Calculated properties

formula, symmetry, theory, result
Sb2Te, "Cmcm, No. 63", PBEsol with spin–orbit coupling, Drude plasma energy 7.4 eV; rms electron speed at EF 1.05 ×10⁶ m/s; ω_log 8.3 meV; root-mean-square phonon energy ħω_2 weighted by electron–phonon coupling 10 meV; λ⟨(ħω)²⟩ 88 meV²; phonon energy ħω where cumulative λ(ω) reaches λ/2 10 meV
Sr5Rh14B10, "Fmmm, No. 69", GGA-PBEsol, a-axis plasma energy 2.8 eV; b-axis plasma energy 2.3 eV; plasma frequency ωp along c 2.1 eV
NbCoSi, "Pnma, No. 62", r²SCAN, Drude plasma energy 1.6 eV; rms electron speed at EF 0.23 ×10⁶ m/s; DOS at EF summed over both spin channels 0.25 per eV per atom; electron-phonon coupling strength 0.11; transport EPC parameter 0.12; phonon energy at which the cumulative transport electron-phonon coupling reaches half its total 27 meV
LaNiZnSn2, "P4/nmm, No. 129", PBEsol with spin–orbit coupling, Drude plasma energy 4.0 eV; rms electron speed at EF 0.58 ×10⁶ m/s; ω_log 9.9 meV; root-mean-square phonon energy ħω_2 weighted by electron–phonon coupling 14 meV; λ⟨(ħω)²⟩ 55 meV²; phonon energy ħω where cumulative λ(ω) reaches λ/2 11 meV
LaCu2Ge2, "I4/mmm, No. 139", r²SCAN, Drude plasma energy 5.1 eV; rms electron speed at EF 0.79 ×10⁶ m/s; DOS at EF summed over both spin channels 0.28 per eV per atom; electron-phonon coupling strength 0.34; transport EPC parameter 0.34; phonon energy at which the cumulative transport electron-phonon coupling reaches half its total 13 meV
HP-LaPtSn, -, PBEsol with spin–orbit coupling, a-axis plasma energy 1.6 eV; plasma frequency ωp along c 2.8 eV
Zr10Ge7, "P-31m, No. 162", r²SCAN, Drude plasma energy 2.5 eV; rms electron speed at EF 0.32 ×10⁶ m/s; ω_log 17 meV; root-mean-square phonon energy ħω_2 weighted by electron–phonon coupling 19 meV; λ⟨(ħω)²⟩ 120 meV²; phonon energy ħω where cumulative λ(ω) reaches λ/2 17 meV
τ-Hf2Co21B6, -, GGA-PBEsol, ħω_p (majority spin) 2.1 eV; majority-spin density of states at the Fermi level 0.17 per eV per atom; λep for majority-spin carriers 0.13; electron–phonon transport coupling constant λtr for majority-spin carriers 0.13; Drude plasma energy ħω_p in the minority-spin channel 1.5 eV; minority-spin electronic density of states N_↓(EF) 0.63 per eV per atom
CoNi, "Pmma, No. 51", GGA-PBEsol, ħω_p (majority spin) 5.4 eV; majority-spin density of states at the Fermi level 0.15 per eV per atom; λep for majority-spin carriers 0.068; electron–phonon transport coupling constant λtr for majority-spin carriers 0.067; Drude plasma energy ħω_p in the minority-spin channel 3.3 eV; minority-spin electronic density of states N_↓(EF) 0.77 per eV per atom
Hf4Al3, "P6/mmm, No. 191", r²SCAN, a-axis plasma energy 2.7 eV; plasma frequency ωp along c 4.7 eV
YNi2Al3, P6/mmm, r²SCAN, Drude plasma energy 4.0 eV; rms electron speed at EF 0.50 ×10⁶ m/s; DOS at EF summed over both spin channels 0.39 per eV per atom; electron-phonon coupling strength 0.23; transport EPC parameter 0.23; phonon energy at which the cumulative transport electron-phonon coupling reaches half its total 21 meV
Li8Pb3, "R-3m, No. 166", r²SCAN, Drude plasma energy 4.0 eV; rms electron speed at EF 0.79 ×10⁶ m/s; ω_log 12 meV; root-mean-square phonon energy ħω_2 weighted by electron–phonon coupling 23 meV; λ⟨(ħω)²⟩ 160 meV²; phonon energy ħω where cumulative λ(ω) reaches λ/2 7.8 meV
CsCl-type MgRh, "Pm-3m, No. 221", r²SCAN, Drude plasma energy 7.2 eV; rms electron speed at EF 0.81 ×10⁶ m/s; DOS at EF summed over both spin channels 0.45 per eV per atom; electron-phonon coupling strength 0.19; transport EPC parameter 0.20; phonon energy at which the cumulative transport electron-phonon coupling reaches half its total 14 meV
SnNb3S6, P6322, PBEsol with spin–orbit coupling, Drude plasma energy 2.3 eV; rms electron speed at EF 0.37 ×10⁶ m/s; DOS at EF summed over both spin channels 0.29 per eV per atom; electron-phonon coupling strength 0.27; transport EPC parameter 0.27; phonon energy at which the cumulative transport electron-phonon coupling reaches half its total 22 meV
LaIrGe, "I4_1md, No. 109", r²SCAN, a-axis plasma energy 2.3 eV; plasma frequency ωp along c 2.4 eV
Ta3W, Immm, PBEsol with spin–orbit coupling, Drude plasma energy 6.8 eV; rms electron speed at EF 0.57 ×10⁶ m/s; ω_log 15 meV; root-mean-square phonon energy ħω_2 weighted by electron–phonon coupling 16 meV; λ⟨(ħω)²⟩ 140 meV²; phonon energy ħω where cumulative λ(ω) reaches λ/2 16 meV
Zr3AlO, Cmcm, r²SCAN, Drude plasma energy 3.6 eV; rms electron speed at EF 0.43 ×10⁶ m/s; DOS at EF summed over both spin channels 0.48 per eV per atom; electron-phonon coupling strength 0.41; transport EPC parameter 0.45; phonon energy at which the cumulative transport electron-phonon coupling reaches half its total 20 meV
KCu2Se2, I4/mmm, r²SCAN, a-axis plasma energy 3.1 eV; plasma frequency ωp along c 1.2 eV
Pt2Al3, "P-3m1, No. 164", PBEsol with spin–orbit coupling, a-axis plasma energy 5.7 eV; plasma frequency ωp along c 3.9 eV
Hf2Ga, "I4/mcm, No. 140", r²SCAN, a-axis plasma energy 3.5 eV; plasma frequency ωp along c 5.4 eV
Fe2Si, "P-3m1, No. 164", GGA-PBEsol, "spin-resolved plasma frequency ωp (each spin) 1.8 eV; density of states at the Fermi level per spin 0.16 per eV per atom; λe-ph (spin-up and spin-down carriers, each) 0.15; transport electron-phonon coupling constant for each spin channel 0.15"
Ta3CoAl2C, Fd-3m, r²SCAN, Drude plasma energy 2.4 eV; rms electron speed at EF 0.30 ×10⁶ m/s; DOS at EF summed over both spin channels 0.34 per eV per atom; electron-phonon coupling strength 0.27; transport EPC parameter 0.28; phonon energy at which the cumulative transport electron-phonon coupling reaches half its total 17 meV
LaNi, Cmcm, r²SCAN, Drude plasma energy 4.5 eV; rms electron speed at EF 0.47 ×10⁶ m/s; DOS at EF summed over both spin channels 0.79 per eV per atom; electron-phonon coupling strength 0.74; transport EPC parameter 0.73; phonon energy at which the cumulative transport electron-phonon coupling reaches half its total 8.1 meV
La3V2N6, "I4/mmm, No. 139", r²SCAN, Drude plasma energy 2.6 eV; rms electron speed at EF 0.33 ×10⁶ m/s; DOS at EF summed over both spin channels 0.32 per eV per atom; electron-phonon coupling strength 0.51; transport EPC parameter 0.65; phonon energy at which the cumulative transport electron-phonon coupling reaches half its total 33 meV